[r²SCANh] Lu₄Ta₁₂O₃₅S (space group Cm): calculated energy gap including spin-orbit interaction = 3.47 eV, volumetric mass density = 9.00 g/cc, decomposition energy (negative if stable) = 45 meV atom⁻¹
[B3LYP] Sn₁₂Ge₁₁TeO₄₈ (space group P2/m): calculated energy gap including spin-orbit interaction = 1.68 eV, volumetric mass density = 6.47 g/cc, decomposition energy (negative if stable) = 107 meV atom⁻¹
[HSE06] Zn₁₅SnTe₁₆ (space group I-43m): calculated energy gap including spin-orbit interaction = 1.24 eV
[HSE06] LaTa3W2MoS12 (space group P21/m): calculated energy gap including spin-orbit interaction = 1.30 eV